1. Ti3Ir2AlO (Fd-3m): PBEsol shear modulus 116 GPa, Young's modulus 298 GPa
2. B8SbAs7 (F-43m): r²SCAN shear modulus 128 GPa, Young's modulus 291 GPa
3. germanium monosulfide (Pm): r2SCAN+rVV10 density 4.16 g/cm³, energy above competing phases 40 meV/atom, cohesive energy 3.83 eV/atom; vs measured: GeS (Pnma): cohesive energy = 715 kJ/mol (heats of formation); GeS (amorphous): density = 3.31 g/cm³ (red-brown form, specific gravity)
4. LaDyAl2O6 (R32): r²SCAN formation energy -3.6 eV per atom
5. In12Sn5Te12 (I-43m): PBEsol, with faces that a learned potential relaxed and DFT didn't formation energy of a 5 nm particle, from slabs that a learned potential relaxed and DFT didn't -0.048 eV per atom
6. MAX-phase V2GaN: r²SCAN formation energy -0.9 eV per atom
7. CaGeN2 (I-42d): r2SCAN+U ΔSCF, scaled to measurement estimated energy of Ce³⁺'s lowest 4f-5d absorption 2.83 eV
8. La2Ir (C2/m), no spin: r²SCAN formation energy -0.7 eV per atom
9. ZnBeSe2 (Pna21): the study of doping limits (r2SCAN, against HSE06's band edges) p-type doping limit above the valence-band top -0.62 eV, n-type doping limit below the conduction-band bottom 0.96 eV
10. AuHg2 (Cmcm): r2SCAN+D4 formation energy 0.1 eV per atom
11. α-magnesium: r2SCAN+rVV10 density 1.80 g/cm³, cohesive energy 1.82 eV/atom, states at Fermi level 0.364 per eV per atom; vs measured: density = 1741 kg/m³, or 1.741 g/cm³ (hcp), cohesive energy = 35.6 kcal/mol, or 1.54 eV per atom (heat of atomisation)
12. Rb6Ta5V5O28 (Cm): r²SCAN shear modulus 48 GPa, Young's modulus 120 GPa
13. tin sesquioxide (Iba2): derived from HSE06, and from the study of doping limits (r2SCAN+rVV10, against HSE06's band edges) span between the two doping limits 2.50 eV
14. PdSbO4 (Cmmm): r²SCAN bulk modulus 201 GPa
15. Pb3CuSiSe4Br3(10-10) surface (P63), another cut: r²SCAN surface energy 0.2 J/m²
16. zinc aluminate spinel (Fd-3m), interstitial silver: the study of a defect (r2SCAN, against HSE06's band edges, with one trapped carrier's self-interaction removed) defect's formation energy in mid-gap, under the growth that favours it 6.44 eV, mid-gap cost of interstitial Ag from its element 6.44 eV